- H-terminated Ge(111) (one H per surface Ge atom), etch step (*Ge)3GeH + Cl2(g) → (*Ge)2GeHCl + *GeCl (Cl2 breaking the Ge-Ge back bond), A_cell = 1.25 nm²: HSE06-D3(BJ)//r2SCAN+rVV10 (remark: its k-points omit Γ, so the gap may be too wide) calculated gap of the thin slab with its surface states (before the step) 1.82 eV, highest occupied level of the slab (before the step, relative to vacuum) -4.86 eV, lowest unoccupied level of the slab (before the step, relative to vacuum) -3.04 eV